At the RPBE-D3//r2SCAN+rVV10 level, MeCHO adsorbed on Si(100)-(2×1), with one H on each dimer atom (coverage 0.85 per nm², reacted: C2H5O (with H from the surface, on Si)) (remark: not checked against measurements; other products may be lower) shows an E_ads for reactive adsorption from the gas phase (negative if exothermic) of -1.49 eV.
At the vdW-DF2 level, Pt(MeCp)Me3 adsorbed on bare Cu(111) (coverage 1.14 per nm², intact) (remark: the same calculation in r2SCAN+rVV10 missed its lab check) shows an adsorbate binding energy Eb (more negative = stronger binding) of -0.56 eV.